DFT results

rev-vdW-DF2 gives the band of the O-H stretch of weakly hydrogen-bonded OH bonded to Si (the lower in wavenumber of 2 such; one mode per cell) at the reacting site after the step O-H* + MoCl5 → O-MoCl4* + HCl on hydroxylated (101) face of α-cristobalite SiO2 with 4.9 OH nm⁻² present as single silanols (slab model with a cell area of 1.6 nm²) (remark: not checked against measurements; the product may have lower forms) an IR band intensity per simulation cell (electric field along the surface normal) of 160 km/mol.
r2SCAN+rVV10 gives the band of the antisymmetric W-F stretch of F bonded to Mo and W (the higher in wavenumber of 2 such; one mode per cell) at the reacting site before the step WF4* → WF3* + F* (earlier: WF6 dissociates at its bond to F, then the fragment gives F to the face) on clean Mo(110) surface (slab model with a cell area of 1.1 nm²) (remark: not checked against measurements) an IR band intensity per simulation cell (electric field along the surface normal) of 1.4 km/mol.
DFT (PBEsol) gives the band of the wag of BH2 bonded to B and N (mixed with the twist of BH2 bonded to B and N; the higher in wavenumber of 2 such; one mode per cell) at the reacting site after the step N-H* + B2H6 → N-B2H5* + H2 on NH2/NH-terminated β-Si3N4(0001) (6.0 NH2 nm⁻², 6.0 NH nm⁻²) (slab model with a cell area of 1.5 nm²) (remark: not checked against measurements; the product may have lower forms; rough, from few k-points) an in-plane infrared intensity Ix + Iy per cell of 44 km/mol.
rev-vdW-DF2 gives the band of the Si-H stretch of SiH bonded to four Si (one mode per cell) at the reacting site before the step H* + H* → H2(g) (at an adatom and the nearest rest atom (Si-H and Ge-H)) on otherwise clean Si(111)-2×2 with adatoms (slab model with a cell area of 1.5 nm²) (remark: not checked against measurements) an IR band intensity per simulation cell (electric field along the surface normal) of 63 km/mol.
DFT (PBEsol) predicts that the band of the scissor of NH2 bonded to Hf (2 modes per cell) at the reacting site after the step N-H* + N-Hf(NH2)3* → (N)2Hf(NH2)2* + NH3 (earlier: HfCl4 binds at N-H and loses Cl as HCl, then NH3 replaces the grafted group's Cl with NH2, releasing HCl (three times)) on (NH2 + H)/AlN(10-10) at full coverage (one NH2 atop each surface Al, one H atop each surface N) (slab model with a cell area of 0.9 nm²) (remark: not checked against measurements; the product may have lower forms) has an IR band intensity per simulation cell (electric field along the surface normal) of 33 km/mol.
DFT (PBEsol) predicts that the band of the bend of OH bonded to two Hf (the 2nd highest in wavenumber of 4 such; one mode per cell) at the reacting site after the step O-H* + MoO2Cl2 → O-MoO2Cl* + HCl on hydroxylated m-HfO2(001) surface at a bridging OH coverage of 7.6 nm⁻² (slab model with a cell area of 1.1 nm²) (remark: not checked against measurements; the product may have lower forms; rough, from few k-points) has an in-plane infrared intensity Ix + Iy per cell of 140 km/mol.
r2SCAN+rVV10 gives the band of the Si-O stretch of O bonded to three Al and Si (mixed with the symmetric Al-O stretch of O bonded to three Al and Si; one mode per cell) at the reacting site after the step SiMe3Cl → SiMe3* + Cl* on α-Al2O3(0001) surface without adsorbates (slab model with a cell area of 1.4 nm²) (remark: not checked against measurements; other bonds also changed, which the equation doesn't show; the product may have lower forms) an IR band intensity per simulation cell (electric field along the surface normal) of 110 km/mol.
rev-vdW-DF2 gives the band of the Si-Si stretch of SiH bonded to two Cl and Si (mixed with the symmetric Si-Cl stretch of Cl bonded to Si; motion of the slab's own bonds; one mode per cell) at the reacting site after the step SiH2Cl2(g) → SiHCl2* + H* (at the two atoms of one dimer (bare Si and bare Si)) on clean Si0.25Ge0.75(001)-2×1 (2.5 nm² cell) (remark: not checked against measurements; the product may have lower forms) an IR band intensity per simulation cell (electric field along the surface normal) of 6.4 km/mol.
rev-vdW-DF2 gives the band of the O-H stretch of hydrogen-bonded OH bonded to two Zn (one mode per cell) at the reacting site before the step O-AlCl2* + H2O → O-AlCl(OH)* + HCl (earlier: AlCl3 monomer binds at O-H and loses Cl as HCl) on InGaZnO4 (amorphous, surface OH: 6.9 nm⁻²) (slab model with a cell area of 1.2 nm²) (remark: not checked against measurements; one small patch, and a learned potential made the glass) an IR band intensity per simulation cell (electric field along the surface normal) of 21 km/mol.
r2SCAN+rVV10 gives the band of the antisymmetric W-C stretch of C bonded to O and W (one mode per cell) at the reacting site before the step W(CO)5* → W(CO)4* + CO* (earlier: W(CO)6 dissociates at its bond to CO) on bare Ru(0001) (1.0 nm² cell) (remark: not checked against measurements) an IR band intensity per simulation cell (electric field along the surface normal) of 0.2 km/mol.
rev-vdW-DF2 predicts that the band of the antisymmetric Hf-Cl stretch of Cl bonded to Hf (one mode per cell) at the reacting site after the step HfCl4 → HfCl3* + Cl* on bare InAs(110) surface with no adsorbates (slab model with a cell area of 1.6 nm²) (remark: not checked against measurements; the product may have lower forms) has an IR band intensity per simulation cell (electric field along the surface normal) of 0.0 km/mol.